DFT results

formula; symmetry; case; functional; result
Sr2CoAuN; P4/mmm; Fe substituting for Au, 1 in 6; GGA-PBEsol; "average DOS within approximately ±0.4 eV of the Fermi level 0.559 states/eV per atom; degree of spin polarisation around EF -22.80 %; total magnetization of the cell 2.696 μB; max. atomic spin moment ms 2.896 μB"
orthorhombic Ti6WIr5; Cmmm; -; r2SCAN+SOC; average DOS within approximately ±0.4 eV of the Fermi level 0.823 states/eV per atom
Ag3Sn4; P-1; Zn substituting for Ag (10-fold site), 1 in 15; r²SCAN; average DOS within approximately ±0.4 eV of the Fermi level 0.367 states/eV per atom
HfMoS2Te2; P-6m2; -; r2SCAN+rVV10; average DOS within approximately ±0.4 eV of the Fermi level 0.484 states/eV per atom